{"compound": "2H-tungsten(IV) sulfide", "space_group": "P6_3/mmc", "system": "nitrogen interstitial (N_i)", "method": "r2SCAN+rVV10", "minimum N–S interatomic distance in charge state 0 [Å]": 1.67, "minimum N–S interatomic distance in charge state -1 [Å]": 1.68}